We ran HSE06 on Be$_{15}$VS$_{16}$ (R3m) and found that its computed E$_{gap}$ is 1.9 eV.